DFT results

When an a-HfO2 surface prepared with 6.7 OH per nm² and then dosed to an uptake of 0.8 HF per nm² (surface unit cell of 1.20 nm²) is calculated with r²SCAN+rVV10 (remark: a rebuilt layer, which a real surface needn't reach; from a provisional projection; one patch of a glass that a learned potential made), the average ICOHP of the H-O bonds for added H coordinated to 1 O is -7.85 eV and the mean H-O bond order (ICOBI) for added H bonded to 1 O is 0.58.